OH-terminated anatase TiO$_{2}$(001) (4.7 terminal OH nm⁻²), Cl atom (in ClMoO2; bonded to Mo) of the adsorbed product of the step O-H* + MoO2Cl2 → O-MoO2Cl* + HCl, coverage 0.78 per nm² by r²SCAN on r²SCAN+rVV10 geometries (remark: the real surface's full reconstruction is left out; the product may have lower forms) -> Bader charge of Cl (ground state) -0.45 e, Bader charge of Cl (with the core hole, counting its charge) 0.15 e, adsorbate's gain of Bader electrons with the core hole (which overstates the charge transfer) 0.31
H-transfer step from adsorbed NH$_{3}$ to the Ru(10-15) surface, NH$_{3}$* → NH$_{2}$* + H* by harmonic transition-state theory on r²SCAN+rVV10//rev-vdW-DF2 (remark: the same calculation in rev-vdW-DF2 missed its lab check on barriers) -> log10 of the forward rate constant in s⁻¹ (200 °C) 4.7, log10 of the forward rate constant in s⁻¹ (300 °C) 6.0, log10 of the forward rate constant in s⁻¹ (400 °C) 6.9, log10 of the backward rate constant in s⁻¹ (300 °C, per site at unit coverages) 0.0, log10 of the reaction probability per collision from the gas (300 °C) 0.0
gaseous SO2F, name: fluorodioxosulfur by ωB97M-V//ωB97X-D3(BJ) -> adiabatic electron affinity 3.89 eV
amorphous In-Ga-Zn-O (In:Ga:Zn = 4:2:3), O atom (neighbours In at 2.07 Å (which has 5 O), In at 2.12 Å (6 O), In at 2.14 Å (6 O)), defect-free, quenched sample 3, 1 eV broadening, energy scale calibrated to ZnO's measured peak by r²SCAN with half a core hole (remark: not checked against measurements; a learned potential made the glass) -> peak cross-section of the O K-edge absorption (1st of 3 peaks) 1.04 Mb, peak cross-section of the O K-edge absorption (2nd of 3 peaks) 0.71 Mb, peak cross-section of the O K-edge absorption (3rd of 3 peaks) 0.72 Mb
monoclinic P21/c Hf$_{0.5}$Zr$_{0.5}$O$_{2}$ doped with 12.5% C on the cation sites, stress-free, one quasi-random Hf14Zr14C4O64 cell by r²SCAN+rVV10 (remark: not checked against measurements) -> energy relative to the polar Pca21 phase -26.7 meV per formula unit
the gas-phase dissociative electron attachment e⁻ + CrO2F2 → CrOF2 + O⁻ by ωB97M-V//ωB97X-D3(BJ) (remark: not checked against measurements; unsure, as CCSD(T) disagrees; the double hybrid and the other functionals disagree) -> thermochemical threshold energy at 0 K 1.96 eV
clean gold (111) surface, ordered monolayer of the thiol C11H25NS (R-SH → RS* + ½ H2, R = 11-aminoundecyl), 4.58 molecules per nm², 1 per cell by r²SCAN+rVV10 on rev-vdW-DF2 geometries (remark: not checked against measurements; without the herringbone reconstruction) -> work function of the uncoated surface 5.25 eV
InGaZnO$_{4}$ (amorphous), Zn atom (bonded to 4 O at 1.85 to 2.40 Å), defect-free, quenched sample 2 by LAK on r²SCAN geometries (remark: such values missed their lab check; a learned potential made the glass) -> quadrupole coupling C_Q of ⁶⁷Zn 43.8 MHz